DFT results

Formula  Space group  Case  Theory  Remark  Result
Mo3S5Te  P31m  on the lattice of Hf3S5Te  mTASK  doubtful: a control may not isolate what it is meant to, or may not be quite as described  theoretical band gap 0.00 eV
Cu2ZnSnSeTe3  Cm  +3% biaxial (001) strain at constant perpendicular cell length  PBEsol  -  lowest optical phonon at the zone centre (negative if imaginary) 55.10 cm⁻¹